Zr2Pt3NiSi4 [P-4m2, #115], zinc at the nickel position, on 1 of 4 sublattice sites by PBEsol → density of states within about 0.4 eV of the Fermi level 0.376 states/eV per atom